When the complex formed by sulfur-site nitrogen and sulfur-site nitrogen in 2H-molybdenum(IV) sulfide (P63/mmc, no. 194) (2H phase, experimental lattice parameters, charge state 0, D3h symmetry) is calculated with r2SCAN (remark: the structure may be metastable in r2SCAN), the bond length N-N (at the defect) is 1.522 Å and the net spin moment is 0 μB.